Calculated properties

Calculations on trigonal RuNi₂Al₃ (space group No. 164) with r²SCAN yield a formation energy from the elements of -0.7 eV/atom.
Calculations on tetragonal K₂TeI₄ (space group No. 139) with RS-DDH yield a calculated Eg^dir of 3.062 eV.